Calculated properties

formula	symmetry	theory	smallest interatomic separation [Å]
Ru2V5	C2/m, monoclinic	DFT (r2SCAN)	2.558
Fe5Ni7	C2/m	DFT-PBEsol	2.442
CoNi2Si2Ti	P21/m, monoclinic	DFT (r2SCAN)	2.221
BaCoCuF6	C2, monoclinic	DFT-PBEsol	1.935
Tl5Br4I	C2/m	hybrid DFT (HSE06)	3.357
Cs2SiH2F4	C2/m	DFT (r2SCAN)	1.520
Mg2Zn3S4Se	Cm	hybrid DFT (HSE06)	2.353
Ti5O2	C2/c	DFT (r2SCAN)	2.062
YSc2N3	P21/m	hybrid DFT (HSE06)	2.208
AsGa3InSb3	Cm, monoclinic	DFT (r2SCAN)	2.665
Pd5Te	C2/m, monoclinic	DFT (r2SCAN)	2.585
As5PSc6	C2/m, monoclinic	DFT (r2SCAN)	2.688